- Zn₂La₃(101) [I4/mmm], t_film = 11.0 Å: hybrid DFT (HSE06) (remark: doubtful: it includes the strain energy of another functional's geometry) surface energy 0.94 J/m2
- V7Cr [I4/mmm], (100) surface, 10.4 Å film: hybrid DFT (HSE06) (remark: doubtful: it includes the strain energy of another functional's geometry) surface energy 2.74 J/m2
- InAl3As2Sb2 [R3m], (11-20) surface, 10.6 Å film: r2SCAN+D3(BJ)-ATM surface energy 0.73 J/m2
- PtCoSi(110) [F4̄3m], t_film = 3.9 Å: MACE-MPA-0 (machine-learned potential) surface energy 1.70 J/m2